Relaxed structures from a DFT study of N on O's site next to a vacancy of O in Al2O3 (C2/m); on the O site with 3 Al at a mean 1.83 Å and the O site with 4 Al at a mean 1.93 Å

They can include metastable forms, forms that only their symmetry keeps from distorting, and reference structures, such as a clean host or a free molecule. Many lattices were held, and may come from another functional. Learned potentials proposed many of the starting structures, and made any amorphous part.

A supercell with the defect (76 Al, 1 N and 112 O atoms, net moment 1 μB), relaxed in HSE06:
189
Lattice="1.3533 11.64 -5.4554 -10.4556 5.82 -5.4297 3.1978 7.275 10.8979" pbc="T T T"
Al -8.429 14.547 -9.275
Al -8.429 17.454 -9.273
O -8.024 11.639 -7.565
O -8.025 14.553 -7.568
O -8.028 17.465 -7.567
Al -5.232 13.088 -7.055
Al -5.203 16.011 -7.048
O -4.292 11.635 -6.766
O -4.297 14.538 -6.761
Al -2.464 14.531 -6.453
Al -8.343 10.183 -6.431
Al -8.345 13.095 -6.433
Al -8.334 16.009 -6.432
O -6.515 10.183 -5.801
O -0.603 11.627 -5.822
O -6.519 13.092 -5.803
O -6.505 16.01 -5.804
O -6.505 18.917 -5.799
O -8.494 8.722 -5.061
O -2.596 10.182 -5.082
O -8.508 11.639 -5.066
O -2.594 13.079 -5.083
O -8.497 14.557 -5.066
O -2.607 15.949 -5.045
Al -0.755 10.177 -4.465
Al -0.754 13.065 -4.465
Al -6.658 5.819 -4.437
Al -6.664 8.729 -4.437
Al -6.673 11.642 -4.44
Al -6.67 14.551 -4.441
Al -6.662 17.464 -4.442
Al -6.669 20.374 -4.439
O -4.824 8.733 -4.123
O 1.089 10.181 -4.135
O -4.829 11.643 -4.122
O 1.091 13.087 -4.136
O -4.837 14.543 -4.11
O -4.823 17.462 -4.109
Al -3.889 7.278 -3.824
Al -3.892 10.189 -3.837
Al -3.889 13.095 -3.836
Al -3.901 15.996 -3.825
O -1.046 14.555 -3.355
O -6.963 4.365 -3.302
O -6.965 7.272 -3.299
O -1.065 8.731 -3.329
O -6.978 10.187 -3.305
O -1.065 11.631 -3.321
O -6.985 13.097 -3.305
O -6.979 16.009 -3.306
O -6.978 18.918 -3.302
O -6.981 21.83 -3.304
O -3.505 4.343 -2.118
O -3.504 7.298 -2.118
O -3.498 10.201 -2.13
O -3.48 13.104 -2.129
O -3.47 16.016 -2.123
O -3.47 18.907 -2.122
Al -0.689 5.819 -1.553
Al -6.558 7.271 -1.59
Al -0.637 8.738 -1.637
Al -6.58 10.196 -1.599
Al -0.659 11.646 -1.614
Al -6.572 13.103 -1.601
Al -0.672 14.559 -1.639
Al -6.578 16.009 -1.598
Al -0.684 17.462 -1.568
Al -6.576 18.917 -1.595
Al -6.569 21.822 -1.599
O 0.285 4.352 -1.325
O -5.617 5.821 -1.29
O 0.285 7.286 -1.326
O -5.648 8.743 -1.305
O 0.283 10.196 -1.331
O -5.64 11.649 -1.312
O 0.269 13.108 -1.334
O -5.634 14.557 -1.314
O 0.266 16.014 -1.335
O -5.638 17.462 -1.311
O -5.631 20.367 -1.313
Al -3.743 5.82 -0.96
Al -3.815 8.75 -0.998
Al -3.796 11.65 -0.993
Al 2.115 13.097 -0.997
Al -3.791 14.555 -0.987
Al -3.801 17.462 -0.979
Al -3.788 20.369 -0.985
O -1.948 2.849 -0.404
O -1.947 8.79 -0.405
O -1.954 11.654 -0.367
O -1.955 14.557 -0.373
O -7.866 10.194 -0.346
O -7.862 13.098 -0.35
O -1.969 17.46 -0.335
N -1.967 5.82 -0.236
O -3.959 7.333 0.409
O -3.946 10.203 0.371
O 1.961 11.648 0.362
O -3.944 13.102 0.372
O 1.957 14.556 0.364
O -3.948 16.003 0.376
O -3.95 18.915 0.378
O -3.94 21.823 0.373
Al -2.057 4.265 0.828
Al -2.056 7.376 0.828
Al -2.107 10.215 0.99
Al -8.017 11.641 1.014
Al -2.107 13.103 0.993
Al -2.115 16.005 1.009
Al -2.119 18.915 1.009
O -6.188 8.742 1.348
O -0.262 10.195 1.32
O -6.174 11.643 1.338
O -0.266 13.098 1.32
O -6.173 14.548 1.335
O -0.27 16.007 1.319
O -6.172 17.456 1.337
O -0.274 18.909 1.315
O -6.171 20.371 1.335
O -0.271 4.348 1.369
O -0.271 7.293 1.368
Al 0.679 2.897 1.625
Al 0.653 5.821 1.608
Al -5.253 7.288 1.63
Al 0.679 8.745 1.624
Al -5.236 10.189 1.622
Al 0.672 11.648 1.615
Al -5.234 13.096 1.624
Al 0.666 14.553 1.613
Al -5.238 16.002 1.627
Al 0.667 17.459 1.614
Al -5.244 18.913 1.631
O -2.4 8.726 2.099
O -2.419 11.649 2.134
O -2.418 14.55 2.135
O -2.428 17.457 2.144
O -2.423 20.37 2.132
O 1.078 2.909 3.33
O 1.071 5.822 3.317
O 1.076 8.737 3.328
O -4.826 10.181 3.328
O 1.067 11.642 3.324
O -4.826 13.09 3.33
O 1.065 14.548 3.321
O -4.829 15.998 3.332
O 1.063 17.455 3.319
O 1.05 20.355 3.313
Al -2.028 8.725 3.815
Al -2.018 11.637 3.843
Al -2.019 14.546 3.845
Al -2.026 17.454 3.85
O -1.088 7.27 4.118
O -1.088 10.177 4.121
O -6.982 11.634 4.142
O -1.084 13.092 4.133
O -6.975 14.537 4.138
O -1.085 16.001 4.133
Al 0.765 4.37 4.454
Al 0.765 7.275 4.452
Al 0.756 10.187 4.462
Al -5.139 11.637 4.466
Al 0.757 13.095 4.463
Al -5.137 14.544 4.47
Al 0.758 16 4.458
Al 0.75 18.906 4.453
O -3.309 8.724 5.083
O 2.591 10.186 5.081
O -3.308 11.637 5.093
O 2.592 13.095 5.088
O -3.309 14.546 5.095
O 2.593 16.002 5.076
O 0.601 5.824 5.814
O 0.601 8.726 5.816
O 0.603 11.639 5.824
O -5.292 13.089 5.832
O 0.605 14.547 5.824
Al 2.439 8.728 6.436
Al -3.461 10.186 6.453
Al 2.438 11.645 6.457
Al 2.439 14.539 6.456
O -1.624 10.182 6.771
O -1.62 13.095 6.78
Al -0.694 8.725 7.06
Al -0.691 11.638 7.074
O 2.128 7.275 7.578
O 2.131 10.178 7.57
O 2.142 13.093 7.601
Al 2.536 7.268 9.283
Al 2.56 10.175 9.262
